We ran DFT-r2SCAN on the Y₂AlSi₂ (100) surface (Immm, No. 71) (6.1 Å film) and found that its electron work function is 3.65 eV.
When the Cr₃GeN (100) surface (P-42₁m, No. 113) (10.6 Å film) is calculated with DFT-PBEsol (remark: doubtful), the electron work function is 3.85 eV.
When the face-centered tetragonal indium metal (110) surface (19.5 Å film) is calculated with DFT (LDA), the electron work function is 4.23 eV. In the lab, In (I4/mmm) shows a work function of 4.02 eV.
We ran DFT (LDA) on the (100) surface of NiCo2Si6 (Immm) (5.7 Å film) and found that its electron work function is 5.06 eV.
We ran revPBE on the monoclinic technetium(IV) oxide (010) surface (9.5 Å film) and found that its electron work function is 5.47 eV.
We ran DFT-r2SCAN on the HfWO₄ (010) surface (Cmmm, No. 65) (6.9 Å film) and found that its electron work function is 3.22 eV.
We ran DFT-r2SCAN on the (11-20) surface of NaCrSe2 (R-3m) (3.7 Å film) and found that its electron work function is 4.27 eV.
We ran DFT-r2SCAN on the (10-10) surface of Zr2TaC3 (P-3m1) (11.2 Å film) and found that its electron work function is 3.57 eV.
When the TiNbRu₄Al₂ (10-10) surface (R-3m, No. 166) (6.2 Å film) is calculated with DFT-PBEsol, the electron work function is 4.30 eV.
When the hcp palladium (0001) surface (11.4 Å film) is calculated with optB86b-vdW, the electron work function is 5.55 eV. In experiments on Pd (Fm-3m), the work function is 5 eV (polycrystal, preferred literature value).
When the InBNSb (11-20) surface (R3m, No. 160) (5.4 Å film) is calculated with DFT (LDA), the electron work function is 4.66 eV.
When a (111) film of Ag3In (about 10 Å thick) is calculated with DFT-PBE, the electron work function is 4.42 eV.
When a (100)-oriented surface of gallium(III) antimonide (GaSb) (I-4m2, No. 119) (13.6 Å film) is calculated with DFT-PBEsol, the electron work function is 4.36 eV. In the lab, GaSb (F-43m) shows a work function of 4 eV (single crystal, (100) face, p-type).
When the TaNb₃Ru₄ (010) surface (Cmmm, No. 65) (11.9 Å film) is calculated with DFT-r2SCAN, the electron work function is 4.43 eV.
When the TaMoN₂ (11-20) surface (P3m1, No. 156) (7.7 Å film) is calculated with DFT-r2SCAN, the electron work function is 3.83 eV.
We ran DFT-PBEsol on a Hg dopant on a Ga site in a sheet of InGaTe₂ (1 in 9) and found that its electron work function is 5.11 eV.
We ran DFT (LDA) on a (100)-oriented surface of calcium pernitride (CaN₂) (I4/mmm, No. 139) (5.3 Å film) and found that its electron work function is 2.90 eV.
When the (001) surface of Pt2Ni3 (C2/m) (8.4 Å film) is calculated with vdW-DF-cx, the electron work function is 4.51 eV.
We ran DFT-PBE on a (10-10) thin film of zirconium mononitride (ZrN) (about 8 Å thick, with Ta for the outermost Zr) and found that its electron work function is 3.78 eV.
We ran PBE+D3(BJ) on a sheet of MoReS2Se2 (Cm) (2 layers) (remark: doubtful) and found that its electron work function is 4.06 eV.
When the (0001) surface of Cu3Sn (P63/mmc) (6.4 Å film) is calculated with MS2, the electron work function is 4.65 eV.
When the IrCoGeSi (001) surface (P2₁, No. 4) (9.6 Å film) is calculated with optB88-vdW, the electron work function is 4.50 eV.
When the (110) surface of monoclinic Cr3Se4 (C2/m) (10.5 Å film) is calculated with DFT-PBE, the electron work function is 4.89 eV.
We ran revPBE on the MoGeSi (110) surface (I4mm, No. 107) (4.6 Å film) and found that its electron work function is 4.27 eV.
When a (001) film of NaTl (about 8 Å thick, with Ag for the outermost Na) is calculated with PBE+D3, the electron work function is 3.80 eV.
We ran DFT-PBEsol on the orthorhombic platinum monosilicide (100) surface (11.1 Å film) and found that its electron work function is 5.07 eV. In the lab, PtSi (Pnma) shows a work function of 4.97 eV.
We ran DFT-PBE on a Bi dopant on a Te site (6-fold site) in a sheet of antimony tritelluride (Sb₂Te₃) (under -0.5% of biaxial strain in its plane, 16.7% Bi) and found that its electron work function is 4.79 eV.
We ran SCAN on a (10-10) thin film of CV₂ (about 10 Å thick, with W for the outermost V) and found that its electron work function is 4.07 eV.
We ran DFT-r2SCAN on a (11-20)-oriented surface of tantalum mononitride (TaN) (P-6m2, No. 187) (4.4 Å film) and found that its electron work function is 4.24 eV. In experiments on TaN (phase not stated), the work function is 4.3 eV (film, approximate, gate metal).
We ran DFT-r2SCAN on the Nb₂Mo₃ (110) surface (C2/m, No. 12) (12.7 Å film) and found that its electron work function is 3.99 eV.
When the Ti₃MoN₂ (100) surface (Imm2, No. 44) (6.2 Å film) is calculated with DFT (LDA), the electron work function is 3.86 eV.
We ran DFT-PBE on the WMo₂Si₆ (001) surface (C222, No. 21) (13.2 Å film) and found that its electron work function is 4.17 eV.